With PBEsol, we obtain for NbTaW2 (space group P4/mmm) a direction-averaged ρλ of 6.725 10⁻¹⁶ Ω m², a resistivity–mean free path product in the basal plane of 6.783 10⁻¹⁶ Ω m², a ρλ along the c-axis of 6.612 10⁻¹⁶ Ω m², a Poisson's ratio ν_H in the Hill approximation of 0.353, a longitudinal wave velocity of the polycrystalline aggregate of 4.782 km/s and a v_t (polycrystal) of 2.280 km/s.
With r2SCAN, we obtain for NbCu2Ir (space group P4/mmm) a direction-averaged ρλ of 7.339 10⁻¹⁶ Ω m², a resistivity–mean free path product in the basal plane of 5.927 10⁻¹⁶ Ω m², a ρλ along the c-axis of 14.02 10⁻¹⁶ Ω m², a Poisson's ratio ν_H in the Hill approximation of 0.393, a longitudinal wave velocity of the polycrystalline aggregate of 4.713 km/s and a v_t (polycrystal) of 1.979 km/s.